With HSE06 hybrid DFT, we obtain for B on Si's site with added H near the interface of HfO2/SiO2 on Si0.75Ge0.25(001) strained to Si (0.0 Å into the Si0.75Ge0.25 from interface 1, the upper (001) face of Si0.75Ge0.25 against SiO2) (remark: one site in one model; shallow levels aren't counted) a charge state stable throughout the band gap of Si0.75Ge0.25 of 0.00 e.
Calculations on an O vacancy near the interface of SiO2 on Si0.75Ge0.25(001) strained to Si (0.4 Å into the amorphous SiO2 from interface 1, at a site bonded to 2 Si) with TASK (remark: one site in one model; shallow levels aren't counted) yield a charge state stable throughout the band gap of Si0.75Ge0.25 of 0.00 e.